SnTe2 (space group R-3m, No. 166) by rVV10 (remark: doubtful: it relaxed to a cell whose proportions differ from the given one's by over 8%) -> volume 33.1 Å³/atom
PdPtS4Cl4 (space group P-1) by HSE06+D3(BJ) -> volume 20.0 Å³/atom